Calculated properties

## clean (110) facet of W, H2O adsorbed on a full inhibitor layer of octylphosphonic acid (bound by OctPO3H2 → PC8H18O3* + ½ H2; 5.4 per nm²), 1.48 nm² of surface per supercell
r2SCAN+rVV10 results
d(O_ads–W_surf), shortest: 2.23 Å
d(O_ads–H_surf), shortest: 1.43 Å
d(H_ads–O_surf), shortest: 1.45 Å
maximum fractional increase in the molecule's O-H bond length upon adsorption: 6 %
Q_Bader(adsorbate): 0.02 e